Simulation summary

formula, case, functional, remark, "log₁₀ of the uptake selectivity ratio, TiSi₂(001) over SiO₂, at 250 °C"
bare C54-TiSi₂(001) vs. a-SiO₂ (4.1 OH/nm²), "initial uptake of MoCl5 after the inhibitor butylphosphonic acid (100 Pa; a layer with a one-molecule gap in each cell wherever it stays), precursor at 10 Pa", transition-state theory on optB88-vdW//r2SCAN+rVV10 (no better than guessing on published processes), "r2SCAN+rVV10 missed its lab check on sticking probabilities; first steps on ideal surfaces, not a film's selectivity; one patch of a glass that a learned potential made; the slab has a lower form; this approach missed its lab check on selectivity", 0.0